Computed values

1. N2O adsorbed on Ir(111) already carrying 2.9 CH2CHCH2 adsorbates per square nanometre, 1.03 nm² cell: rev-vdW-DF2 (remark: this method missed its lab check on clean surfaces) weakening of adsorption relative to the clean surface (positive if weaker) -0.42 eV